Calculated properties

## In₂Ca₃O₆ (I4/mmm, no. 139)
r²SCAN results
median optical excitation energy: 7.804 eV

## PbLa₂I₂ (R3̄m, no. 166), +0.5% biaxial strain in the (001) plane
DFT-LDA results
median optical excitation energy: 1.197 eV